Calculated properties

Q: What does DFT-HSE06 give for In2AuBi3 [Cm]?
A: The density of states within about 0.2 eV of the Fermi level is 0.430 states/eV per atom.